HSE06 on r2SCAN geometries predicts that an O atom (neighbours Ga at 1.78 Å (which has 3 O), In at 2.07 Å (6 O), In at 2.22 Å (6 O); H at 2.26 Å; 1.92 Å from the defect) at an O vacancy with one H 3.9 Å away (charge 0; as H on metal; the missing O was bonded to 1 In and 2 Ga; the metals nearest to the vacant site are Ga at 1.4 Å, In at 2.2 Å, In at 2.5 Å, In at 2.6 Å and In at 3.6 Å) in indium gallium oxide (amorphous, 3 In per 1 Ga) (remark: a learned potential made the glass; this form is never the stable one in HSE06) has a site-projected s spin magnetisation (PAW sphere) of 0.004 electrons and a np↑ − np↓ within the atomic PAW sphere of 0.091 electrons.

PBEsol predicts that the band of the rock of CH3 bonded to C (mixed with the twist of CH2 bonded to C and three Mo; the lower in wavenumber of 2 such; one mode per cell) at the reacting site before the step Et* + H* → C2H6 (earlier: C2H6 dissociates at a bond to H) on clean (110) surface of molybdenum (1.1 nm² cell) (remark: such values missed their lab check in r2SCAN+rVV10) has a band position (harmonic approximation) of 910 cm⁻¹.

RPBE-D3//r2SCAN+rVV10 predicts that atomic N adsorbed on bare tetragonal SrTiO3(001), TiO2-ended (coverage 0.83 per nm²) (remark: not checked against measurements; the real surface's reconstruction is left out; a bond of the surface opens) has an Ead (negative values indicate attraction to the surface) of -2.64 eV and an E_ads (vs. ½ N2) of 2.41 eV.

r2SCAN gives one Cl atom replacing one O atom in amorphous In-Zn oxide (In:Zn atomic ratio 1:3) (charge +1, as a chloride ion, with Cl bonded to Zn at 2.32 Å, Zn at 2.46 Å, Zn at 2.56 Å) (remark: a learned potential made the glass) a harmonic wavenumber of the highest localised defect vibration (host immobilised) of 249 cm⁻¹ and a Bader charge on that Cl atom of -0.66 e.